{"formula": "orthorhombic ordered Cs0.8Rb0.2I", "sg": "Immm, no. 71", "xc": "hybrid DFT (HSE06)", "calculated Eg [eV]": 4.95}
{"formula": "PrAl3(BO3)4", "sg": "C2/c", "xc": "hybrid DFT (HSE06)", "remark": "4f levels left out", "calculated Eg [eV]": 6.83}